Cd1 Pb3 Te4 (11$\bar{2}$0) (R$\bar{3}$m), 6.7 Å film; DFT-PBEsol; ionization potential: 4.65 eV
Co1 Fe1 Sb4 (110) (P2/m), 11.2 Å film; DFT (LDA) (remark: doubtful); work function φ: 4.67 eV
Ge1 Mn6 V5 (010) (Cmmm), 18.1 Å film; DFT-r2SCAN (remark: doubtful); mean nearest-neighbor separation: 2.576 Å; film thickness (nucleus to nucleus): 17.20 Å; shortest nearest-neighbor distance: 2.546 Å
Ca2 Mg1 O6 Ru1 (C2/m), Sr dopant on a Mg site, 1 in 4; SevenNet-0 (machine-learned potential); substitution energy: 0.93 eV
Al2 As1 Ga2 P3 (11$\bar{2}$0) (P3m1), 3.9 Å film; DFT-PBEsol; CBM depth below vacuum: 3.87 eV
Zr4Pt4SnGeSi2 (Pm); DFT-r2SCAN (remark: doubtful); conduction-band effective mass: 1.07 m_0
VW3Cr4 (P4/mmm), (110) surface, 8.4 Å film; HSEsol; density of states within about 0.2 eV of the Fermi energy: 0.551 states/eV per atom
Zn3S2Se (Cmc21), (110) surface, 3.8 Å film; HSE12s; CBM depth below vacuum: 2.79 eV
Mn1 Pt1 (P4/mmm), Cr dopant on a Pt site, 1 in 16; DFT-HSE06; density of states within about 0.4 eV of the Fermi energy: 0.282 states/eV per atom; spin polarisation in the vicinity of the Fermi level: 3.32 %; total magnetization of the cell: 4.383 Bohr magnetons; maximum local spin moment: 4.259 Bohr magnetons
Ca3 Hf2 N6 Ta1 (C2/m), Zr dopant on a Hf site, 1 in 6; DFT-PBEsol (remark: doubtful: it relaxed to a cell whose proportions differ from the given one's by over 8%); substitution energy: 0.15 eV
InGaSb2 (I-42d); DFT-r2SCAN; average volume per atom: 31.9 A^3/atom
rhombohedral perovskite LaNiO$_3$, vanadium dopant on a Ni site, 1 in 8; HSE12 (remark: doubtful); total magnetization of the cell: 3 Bohr magnetons; maximum local spin moment: 1.689 Bohr magnetons